Computed values

crystal	symmetry	system	theory	remark	avg. Fermi velocity v$_{F}$ [10⁵ m/s]
Hg3Ag	Pmm2	on the lattice of Au3Ag	HSE	doubtful	12.29